Computed values

Within r2SCAN molecular dynamics, the recoil ejection of OH from the surface of hydroxylated monoclinic HfO2(-111), with 2.3 terminal OH and 2.3 bridging OH per nm² (kick along the outward normal to the group OH as a whole, which has 2 O-Hf bonds to the surface and whose O lies 1.22 Å below the highest atom, 1.31 nm² cell at 0 K, one trajectory after a recoil of 8.009 eV) is found to have a rise in potential energy 64.92 fs into the simulation of 6.32 eV.

Randomly placed Pt atoms on Cu sites in CuAl2 in I4/mcm (11.9 per 100 lattice sites, or 36% of the Cu sites) was studied in LDA on PBEsol geometries, where its Fermi-level DOS per atom equals 0.36 states/(eV atom).

the H3PO4-assisted aqueous hydrolysis of the Si-O bond in SiF2-O of the strained-SiO2 ring model SiF2O(SiH2O) (plus 3 explicit H2O, etchant conc. 1 M, proceeding associatively) was studied in PBE0-D3(BJ)/SMD//B3LYP-D4 (remark: this method missed its lab check; in ωB97M-V/SMD it lies below a neighboring minimum, so is no barrier from that side), where its ΔG(separated reactants → TS2) for Si–O bond cleavage with 2 transfers of H at 25 °C equals -36.8 kJ mol⁻¹.

The reaction Zn(C2H5)2(g) + H* → ZnC2H5* + C2H6(g) (exchange with a surface group; the molecule's C atom bonds to the surface group's H atom, and the rest of the molecule stays on the surface) at a surface N adatom on H-covered GaN(0001)-(2×2) surface with N adatoms (periodic surface cell, 1.05 nm²) was studied in transition-state theory on rev-vdW-DF2//r2SCAN+rVV10 (remark: not checked against measurements; a lower path may exist), where its log₁₀ of the rate of crossing the barrier from the gas, per free site, in s⁻¹, at p = 1 Torr and T = 700 °C equals -3.0, its log₁₀ of the rate of crossing the barrier from the gas, per free site, in s⁻¹, at p = 1 Torr and T = 900 °C equals -2.1, its log₁₀ of the rate of crossing the barrier from the gas, per free site, in s⁻¹, at p = 1 Torr and T = 1100 °C equals -1.4, its log10 of the rate coefficient in s⁻¹ for crossing the barrier out of the adsorbed state at 700 °C equals 6.3, its log10 of the rate coefficient in s⁻¹ for crossing the barrier out of the adsorbed state at 900 °C equals 7.5 and its log10 of the rate coefficient in s⁻¹ for crossing the barrier out of the adsorbed state at 1100 °C equals 8.3.